Relaxed structures from a DFT study of the gas-phase reaction Al(CH3CH(CH3)O)(CH3)2 + Si(OH)3(Si(OH)3) → Al(CH3CH(CH3)O)(Si(OH)3)(CH3) + Si(OH)3(CH3); second reactant: a molecular model of an oxygen vacancy, surface modeled: silica

They can include metastable forms and fragments. Learned potentials proposed many of the starting structures.

A free molecule (1 Al, 4 C, 13 H, 4 O and 1 Si atoms, singlet), relaxed in ωB97X-D3(BJ):
23
pbc="F F F"
Al -0.167 -0.582 -0.936
C 0.154 0.142 -2.715
H -0.037 -0.6 -3.507
H 1.195 0.492 -2.826
H -0.496 1.013 -2.913
C 1.902 1.765 1.262
H 2.65 1.165 0.721
H 1.794 1.347 2.276
H 2.282 2.796 1.347
C 0.561 1.733 0.538
H 0.703 2.15 -0.48
C -0.5 2.563 1.253
H -0.188 3.617 1.336
H -0.669 2.166 2.267
H -1.455 2.526 0.706
O 0.115 0.388 0.439
O -0.285 -4.122 -0.772
H 0.365 -4.539 -0.197
Si -0.967 -2.742 -0.166
O -2.565 -2.789 -0.573
H -3.024 -3.629 -0.459
O -0.702 -2.854 1.468
H -0.664 -2.009 1.93

The products' complex (1 Al, 5 C, 19 H, 7 O and 2 Si atoms, singlet), relaxed in ωB97X-D3(BJ):
34
pbc="F F F"
Al 0.59 -0.081 -0.659
C -3.49 1.318 -2.56
H -3.048 1.232 -3.563
H -4.533 0.972 -2.609
H -3.496 2.379 -2.267
C 1.528 -0.824 -2.198
H 0.859 -1.473 -2.79
H 2.394 -1.439 -1.898
H 1.906 -0.036 -2.872
C 3.346 0.54 0.82
H 3.011 -0.508 0.93
H 3.711 0.677 -0.209
H 4.186 0.695 1.515
C 2.19 1.497 1.113
H 2.572 2.533 1.024
C 1.653 1.31 2.532
H 0.788 1.97 2.7
H 1.337 0.264 2.689
H 2.422 1.546 3.287
O 1.154 1.343 0.172
O -2.334 -1.207 -1.898
H -2.083 -1.909 -1.267
Si -2.548 0.302 -1.354
O -3.18 0.461 0.131
H -2.734 0.026 0.885
O -0.941 0.916 -1.269
H -0.818 1.766 -0.815
Si -0.417 -1.638 0.968
O -1.371 -2.768 0.178
H -1.889 -3.358 0.739
O -1.541 -0.885 1.973
H -1.178 -0.465 2.76
O 0.563 -2.4 2.073
H 1.391 -2.756 1.738

The reactants' complex (1 Al, 5 C, 19 H, 7 O and 2 Si atoms, singlet), relaxed in ωB97X-D3(BJ):
34
pbc="F F F"
Al 0.654 -0.263 -1.37
C 2.497 -0.765 -1.787
H 2.986 -1.277 -0.94
H 2.548 -1.447 -2.654
H 3.121 0.111 -2.039
C -0.575 0.457 -2.718
H -0.184 1.383 -3.175
H -1.561 0.706 -2.287
H -0.748 -0.247 -3.552
C 0.757 2.895 -0.104
H -0.281 3.071 0.221
H 0.755 2.776 -1.199
H 1.356 3.786 0.142
C 1.32 1.652 0.58
H 2.352 1.483 0.217
C 1.361 1.8 2.098
H 1.787 0.9 2.57
H 0.344 1.95 2.496
H 1.979 2.663 2.391
O 0.53 0.508 0.246
O -3.198 -1.372 -0.36
H -4.08 -1.027 -0.536
Si -2.489 -1.063 1.1
O -3.569 -1.422 2.277
H -3.504 -0.898 3.082
O -2.001 0.478 1.309
H -1.113 0.661 0.918
Si -0.582 -2.337 0.771
O -0.3 -1.891 -0.883
H -1.127 -1.929 -1.393
O 0.795 -1.912 1.521
H 0.997 -0.972 1.33
O -0.802 -3.946 0.861
H -0.022 -4.511 0.867

The products' complex (1 Al, 5 C, 19 H, 7 O and 2 Si atoms, singlet), relaxed in ωB97X-D3(BJ):
34
pbc="F F F"
Al -0.477 -0.047 -1.206
C -0.06 -0.345 -3.087
H -0.379 -1.342 -3.437
H 1.028 -0.27 -3.26
H -0.539 0.403 -3.742
C 2.948 -2.852 -0.188
H 2.528 -3.794 0.194
H 2.955 -2.887 -1.288
H 3.989 -2.771 0.162
C 0.409 3.571 0.427
H 1.495 3.484 0.594
H 0.25 4.006 -0.571
H -0.006 4.258 1.182
C -0.248 2.198 0.515
H -1.336 2.313 0.352
C -0.051 1.556 1.888
H -0.493 2.176 2.683
H 1.027 1.444 2.1
H -0.54 0.569 1.929
O 0.288 1.366 -0.506
O 2.555 -0.007 -0.154
H 1.885 0.712 -0.273
Si 1.972 -1.41 0.398
O 1.816 -1.536 2.024
H 1.469 -0.774 2.498
O 0.386 -1.485 -0.23
H -0.31 -1.928 0.311
Si -2.629 -0.63 -0.166
O -3.937 -1.123 -1.067
H -3.746 -1.569 -1.897
O -2.039 -1.936 0.737
H -2.619 -2.345 1.389
O -3.335 0.392 0.931
H -4.257 0.605 0.755

An intermediate (1 Al, 5 C, 19 H, 7 O and 2 Si atoms, singlet), relaxed in ωB97X-D3(BJ):
34
pbc="F F F"
Al 0.013 1.685 -1.042
C -0.58 2.67 -2.604
H -0.622 3.755 -2.405
H -1.586 2.356 -2.929
H 0.104 2.53 -3.458
C -3.157 -0.529 -0.286
H -3.607 -1.53 -0.206
H -3.266 -0.182 -1.327
H -3.726 0.165 0.352
C 1.862 2.069 1.985
H 1.65 3.15 1.986
H 0.936 1.52 2.223
H 2.59 1.859 2.786
C 2.405 1.638 0.623
H 3.374 2.149 0.463
C 2.653 0.131 0.572
H 1.735 -0.427 0.815
H 3.426 -0.166 1.299
H 2.992 -0.17 -0.432
O 1.547 2.055 -0.412
O -1.279 1.386 0.219
H -1.201 1.703 1.124
Si -1.351 -0.531 0.191
O -0.963 -0.415 1.819
H -0.667 -1.247 2.209
O -0.282 -0.148 -1.188
H 0.255 -0.89 -1.514
Si -0.668 -2.804 0.008
O -1.73 -4.038 -0.315
H -2.229 -3.986 -1.136
O 0.003 -3.281 1.449
H -0.149 -4.193 1.719
O 0.491 -2.754 -1.202
H 1.03 -3.531 -1.386
